First-principles data

monoclinic AuHgKSe2 [P2/c] | r2SCAN+rVV10 shifted to the HSE06 gap | refractive index at 589 nm in a direction 27° from the a axis: 2.69 | refractive index along the b axis at 589 nm: 2.69 | refractive index n for 589 nm light polarised at 43° to the c axis: 3.00
rhombohedral SrPoB2O6 [R-3] | r2SCAN shifted to the HSE06 gap | refractive index perpendicular to the c axis at 589 nm: 1.99 | real part of the refractive index for E ∥ c at 589 nm: 1.88
BaSr4Au2O8 [I4/mmm] | r2SCAN shifted to the HSE06 gap | refractive index perpendicular to the c axis at 589 nm: 2.21 | real part of the refractive index for E ∥ c at 589 nm: 1.96
orthorhombic CuGdRaS3 [Cmcm] | r2SCAN shifted to the HSE06 gap | refractive index along the a axis at 589 nm: 2.58 | refractive index along the b axis at 589 nm: 2.47 | real part of the refractive index for E ∥ c at 589 nm: 2.59
tetragonal Li2RbAsSe4 [I-42m] | r2SCAN+rVV10 shifted to the HSE06 gap | refractive index perpendicular to the c axis at 589 nm: 2.45 | real part of the refractive index for E ∥ c at 589 nm: 2.39
orthorhombic Bi3O2F5 [Pnma] | r2SCAN shifted to the HSE06 gap+SOC | refractive index along the a axis at 589 nm: 2.13 | refractive index along the b axis at 589 nm: 2.10 | real part of the refractive index for E ∥ c at 589 nm: 2.08
Cs2Bi2ZnS5 [Pnma] | r2SCAN+rVV10 shifted to the HSE06 gap | refractive index along the a axis at 589 nm: 2.61 | refractive index along the b axis at 589 nm: 2.87 | real part of the refractive index for E ∥ c at 589 nm: 3.00
monoclinic NH4VO(PO4)·H2O [P21] | r2SCAN+U+rVV10 shifted to the HSE06 gap | refractive index at 589 nm approximately along c*: 1.63 | refractive index along the b axis at 589 nm: 1.68 | refractive index at 589 nm in a direction 8° from the a axis: 1.79
C14H16N2O4 [Pc] | r2SCAN+rVV10 shifted to the HSE06 gap | refractive index at 589 nm normal to the bc plane: 1.52 | refractive index along the b axis at 589 nm: 1.80 | real part of the refractive index for E ∥ c at 589 nm: 1.84
rhombohedral PuLi2Cs2O6 [R-3m] | r2SCAN shifted to the HSE06 gap | refractive index perpendicular to the c axis at 589 nm: 2.02 | real part of the refractive index for E ∥ c at 589 nm: 2.03
BiCrHfO6 [P42nm] | r2SCAN+U shifted to the HSE06 gap | refractive index perpendicular to the c axis at 589 nm: 2.29 | real part of the refractive index for E ∥ c at 589 nm: 2.51
monoclinic bismuth titanium niobate [P21] | r2SCAN shifted to the HSE06 gap | refractive index at 589 nm approximately along c*: 2.42 | refractive index along the b axis at 589 nm: 2.43 | refractive index at 589 nm in a direction 5° from the a axis: 2.48
trigonal Ta2MnSr3O9 [P-3m1] | r2SCAN+U shifted to the HSE06 gap | refractive index perpendicular to the c axis at 589 nm: 2.07 | real part of the refractive index for E ∥ c at 589 nm: 2.06
orthorhombic GaSeBr [Pmn21] | r2SCAN+rVV10 shifted to the HSE06 gap | refractive index along the a axis at 589 nm: 2.39 | refractive index along the b axis at 589 nm: 2.32 | real part of the refractive index for E ∥ c at 589 nm: 2.38
C4H14N16O2 [P-1] | r2SCAN+rVV10 shifted to the HSE06 gap | refractive index at 589 nm in a direction 29° from the a axis: 1.48 | 589 nm refractive index along an indicatrix axis inclined at 37° to b: 1.83 | refractive index n for 589 nm light polarised at 42° to the c axis: 1.98
gamma-calcium sulphate [P6422] | r2SCAN shifted to the HSE06 gap | refractive index perpendicular to the c axis at 589 nm: 1.55 | real part of the refractive index for E ∥ c at 589 nm: 1.59 [measured: refractive index = 1.505 (γ, at 589 nm, in the basal plane), refractive index = 1.56 (γ-anhydrite (soluble anhydrite, hexagonal), at 589 nm, along c, varies with preparation method and temperature)]
orthorhombic ScCuCaSe3 [Cmcm] | r2SCAN shifted to the HSE06 gap | refractive index along the a axis at 589 nm: 3.12 | refractive index along the b axis at 589 nm: 3.11 | real part of the refractive index for E ∥ c at 589 nm: 3.20
tetragonal iron thioaluminate [I-4] | r2SCAN shifted to the HSE06 gap | refractive index perpendicular to the c axis at 589 nm: 2.11 | real part of the refractive index for E ∥ c at 589 nm: 2.12
monoclinic Sn3BaS4 [Pm] | r2SCAN+rVV10 shifted to the HSE06 gap | refractive index at 589 nm in a direction 35° from the a axis: 3.55 | refractive index n for 589 nm light polarised at 37° to the c axis: 3.67 | refractive index along the b axis at 589 nm: 4.30
monoclinic HfNa2GeSe4 [P2/m] | r2SCAN shifted to the HSE06 gap | RI (λ = 589 nm, ⊥ ab plane): 2.78 | refractive index along the b axis at 589 nm: 4.13 | refractive index along the a axis at 589 nm: 4.48
C5H4N2O5Sr [P21/c] | r2SCAN+rVV10 shifted to the HSE06 gap | real part of the refractive index for E ∥ c at 589 nm: 1.62 | refractive index along the b axis at 589 nm: 1.86 | refractive index at 589 nm normal to the bc plane: 1.92
triclinic CaCr2P4O14 [P1] | r2SCAN+U shifted to the HSE06 gap | refractive index n for 589 nm light polarised at 49° to the c axis: 1.72 | refractive index n for 589 nm light polarised at 50° to the c axis: 1.74 | 589 nm refractive index along an indicatrix axis inclined at 26° to b: 1.75
rhombohedral InNb3P6O24 [R3] | r2SCAN shifted to the HSE06 gap | refractive index perpendicular to the c axis at 589 nm: 1.82 | real part of the refractive index for E ∥ c at 589 nm: 1.81
orthorhombic AlRb2CsAs2 [Ibam] | r2SCAN+rVV10 shifted to the HSE06 gap | refractive index along the a axis at 589 nm: 3.18 | refractive index along the b axis at 589 nm: 2.63 | real part of the refractive index for E ∥ c at 589 nm: 2.92
hexagonal rubidium telluride [P63/mmc] | r2SCAN+rVV10 shifted to the HSE06 gap | refractive index perpendicular to the c axis at 589 nm: 2.23 | real part of the refractive index for E ∥ c at 589 nm: 2.17
tetragonal Mg2TeSe [I-42d] | r2SCAN+rVV10 shifted to the HSE06 gap | refractive index perpendicular to the c axis at 589 nm: 2.32 | real part of the refractive index for E ∥ c at 589 nm: 2.31
monoclinic Rb(UO2)2(C2O4)2(OH)·2H2O [P21/m] | r2SCAN shifted to the HSE06 gap+SOC | refractive index along the b axis at 589 nm: 1.63 | refractive index at 589 nm in a direction 39° from the a axis: 1.63 | refractive index n for 589 nm light polarised at 34° to the c axis: 1.73
monoclinic AuRbGeS3 [C2/m] | r2SCAN+rVV10 shifted to the HSE06 gap | refractive index at 589 nm in a direction 3° from the a axis: 2.15 | refractive index along the b axis at 589 nm: 2.38 | refractive index at 589 nm approximately along c*: 2.40
EuY(BO3)2 [R-3] | r2SCAN shifted to the HSE06 gap | refractive index perpendicular to the c axis at 589 nm: 1.85 | real part of the refractive index for E ∥ c at 589 nm: 1.75
tetragonal Mn8Ca5Sr3O24 [P4/mmm] | r2SCAN+U shifted to the HSE06 gap | refractive index perpendicular to the c axis at 589 nm: 2.97 | real part of the refractive index for E ∥ c at 589 nm: 2.95
rhombohedral Cu3Na2RbP2 [R-3m] | r2SCAN shifted to the HSE06 gap | refractive index perpendicular to the c axis at 589 nm: 4.39 | real part of the refractive index for E ∥ c at 589 nm: 2.99
Cs3Mn2O4 [P21/c] | r2SCAN+U shifted to the HSE06 gap | refractive index n for 589 nm light polarised at 27° to the c axis: 1.87 | refractive index at 589 nm in a direction 56° from the a axis: 1.88 | refractive index along the b axis at 589 nm: 1.99